Computed values

Formula & Symmetry & System & Functional & Remark & Result \\
\hline
interstitial N at the coincidence interface of Al3Sc(111) with N-terminated WC-type TaN(0001) & - & energetically preferred interstitial site, solute coverage of one atom per 0.87 nm², surface unit cells matched 1:4, relative rotation 0°, -1.6% and -1.6% strain on TaN & r2SCAN & not checked against measurements; an idealized interface, with no sites tried inside the TaN & E_segr vs interstitial solute in bulk Al3Sc (<0 = bound) -0.34 eV \\
monoclinic HfO2 & P21/c, no. 14 & molybdenum interstitial (Mo(i)), charge -3, spin 1/2, about C1 symmetry, nucleus: O with 4 Hf at 2.11 to 2.25 Å, 3.63 Å from the atom with the most spin & HSE06 & this charge is never the stable one & a_iso(¹⁷O) -9.07 MHz; uniaxial hyperfine constant b of the oxygen-17 nucleus (A∥ = a + 2b) -2.53 MHz; ¹⁷O quadrupole coupling constant -0.96 MHz; EFG asymmetry parameter η 0.33; atomic spin population (Voronoi partitioning) 0.042 electrons; local s-channel spin population (PAW-sphere projection) 0.001 electrons \\
isolated neutral Cl–Mo atom pair & - & classical trajectories on the repulsive branch of the lowest potential curve found, at the stated c.m. energy & scalar-relativistic r2SCAN & not checked against measurements & transport cross section at 100 eV 3.93 Å²; transport cross section at 300 eV 2.41 Å²; transport cross section at 1000 eV 1.22 Å²; transport cross section at 3000 eV 0.587 Å² \\
V_O in a-In-Ga-Zn-O (In:Ga:Zn = 5:1:6) & - & sample #7 (162 atoms), Fermi level at the CBM, relative to ½O2 & HSE06 (relaxed in HSE06) & a learned potential made the glass; not checked against measurements; the highest saddle's energy is only estimated; corrected for the glass's own relaxation & combined formation (lowest) and long-range migration energy, E_f + E_b, in the +2 charge state 2.67 eV \\
ZrCp(NMe2)3 adsorbed on α-cristobalite SiO2(101) with 4.9 single silanols per nm² & - & coverage 0.61 per nm², reacted: ZrC11H24N3 (with H from the surface, on O) & HSE06-D3//r2SCAN+rVV10 & the same calculation in r2SCAN+rVV10 missed its lab check; other products may be lower & reactive chemisorption energy, gas-phase reference (negative = exothermic) -2.31 eV \\
zincblende Si0.5Ge0.5 & - & hydrogen interstitial neighboring a fluorine interstitial (H(i)–F(i)), an ordered alloy, charge 0, C3v symmetry, local vibrational mode: the 2nd highest of 5, mainly a stretch of Si-F & HSE06 at r2SCAN's lattice & - & harmonic wavenumber for a supercell of 64 lattice sites with single-k-point sampling 614 cm^-1 \\
regular Ge-Ge bonding site near the interface of Ge(001) with GeO2 & - & 1.1 Å into the Ge from interface 1, total charge 0, reaction: Ge-Ge + HF → Ge-F + H-Ge & r2SCAN+rVV10 & one path at one site in one model; not checked against measurements & initial-state energy relative to the isolated neutral site and gas-phase HF -0.42 eV; final-state energy on the reaction path, measured from the unreacted neutral site and isolated HF 0.84 eV \\
indium gallium zinc oxide (InGaZnO4) & P2/m, no. 10 & magnesium interstitial (Mg(i)), ordered cations, minimum-energy point on the diffusion path & HSE06 & not checked against measurements & relaxation volume in charge state +2 with the Fermi level at the valence band maximum 20.6 Å^3; Ω_rel for q = +2 with E_F at the conduction-band minimum 27.9 Å^3 \\
reaction dmbd* → CH3C(CH)C(CH2)CH3* + H* on Ru(10-15) & - & dmbd: 2,3-dimethylbutadiene & r2SCAN+rVV10//rev-vdW-DF2 & the same calculation in rev-vdW-DF2 missed its lab check & activation barrier relative to the adsorbed reactant 0.91 eV; apparent activation barrier, referenced to the gas-phase reactant -2.68 eV \\
bare C54-TiSi2(001) & - & reaction hexyne → C6H9* + H* (by C-H scission; hexyne = 3-hexyne), 1.57 nm² cell, gas at 10 Pa & transition-state theory on r2SCAN+rVV10 & this method missed its lab check on sticking probabilities; assumes that the H is carried off; the adsorbed molecule has a nearly broken bond; the slab has a lower form & log10 of the site-normalized net reaction rate in s⁻¹ at 150 °C, with competing channels neglected 4.4; log10 of the site-normalized net reaction rate in s⁻¹ at 250 °C, with competing channels neglected 4.4; log10 of the site-normalized net reaction rate in s⁻¹ at 350 °C, with competing channels neglected 4.4; log10 of the site-normalized net reaction rate in s⁻¹ at 450 °C, with competing channels neglected 4.3 \\
Si(001)-2×1 with adsorbed H on all spectator sites & - & band of the antisymmetric Si-H stretch of SiH3 bonded to Si (2 modes per cell) at the reacting site after the step Si2H6(g) → Si2H5* + H* (at the two atoms of one dimer (bare Si and bare Si)), computational cell 2.4 nm² in area & r2SCAN+rVV10 & the product may have lower forms & ω_harm (lowest mode of the band) 2209 cm^-1; maximum harmonic wavenumber among the band's modes 2220 cm^-1; harmonic wavenumber ν̃ probed by a surface-normal electric field 2211 cm^-1; harmonic IR band position for light polarized parallel to the surface 2218 cm^-1 \\
nucleophilic cleavage of the Si–O bond in Si(OH)2F-OH by aqueous F⁻ & - & plus 3 explicit H2O, etchant conc. 1 M, proceeding associatively on a path other than the lowest found & DLPNO-CCSD(T)/CBS//B3LYP-D4 plus ωB97M-V/SMD solvation & this method missed its lab check & Gibbs energy of activation at 25 °C taken as the largest increase from the reactants or any preceding minimum 84.0 kJ mol⁻¹ \\